cubic PdFr2H6 (space group Fm-3m) | PET-MAD-S 1.6 (machine-learned potential) | lowest optical phonon frequency at Γ (imaginary shown as negative) 48.59 cm^-1
tetragonal CuMoTi2 (space group P4/mmm) | PET-MAD-S 1.6 (machine-learned potential) | lowest optical phonon frequency at Γ (imaginary shown as negative) 149.4 cm^-1
tetragonal ZrSc4Mg (space group P4/mmm) | GGA-PBEsol | lowest optical phonon frequency at Γ (imaginary shown as negative) 83.25 cm^-1
TiCuSn4 (space group P4/mcc) | r²SCAN | lowest optical phonon frequency at Γ (imaginary shown as negative) 53.85 cm^-1
tetragonal Mo3V5 (space group P4/mmm) | MACE-MPA-0 (machine-learned potential) | lowest optical phonon frequency at Γ (imaginary shown as negative) 64.15 cm^-1
TaRuCu2 (space group I4/mmm) | PET-MAD-S 1.6 (machine-learned potential) | lowest optical phonon frequency at Γ (imaginary shown as negative) 132.6 cm^-1
tetragonal Cu2Ni5Ti (space group I4/mmm) | GGA-PBEsol | lowest optical phonon frequency at Γ (imaginary shown as negative) 158.2 cm^-1
orthorhombic AuCaSrN (space group Cmcm) | PET-OMAD-S+D3(BJ) (machine-learned potential) | lowest optical phonon frequency at Γ (imaginary shown as negative) 53.66 cm^-1
rhombohedral CsIBr2 (space group R-3m) | GGA-PBEsol | lowest optical phonon frequency at Γ (imaginary shown as negative) 34.89 cm^-1
Hf2SnS5Se (space group Cm) | rVV10 | lowest optical phonon frequency at Γ (imaginary shown as negative) 40.81 cm^-1
tetragonal BiSrSe2F (space group P4/nmm) | PET-MAD-S 1.6+D3(BJ) (machine-learned potential) | lowest optical phonon frequency at Γ (imaginary shown as negative) 24.50 cm^-1
monoclinic SnMgPAs (space group Cc) | SevenNet-0+D3(BJ) (machine-learned potential) | lowest optical phonon frequency at Γ (imaginary shown as negative) 67.01 cm^-1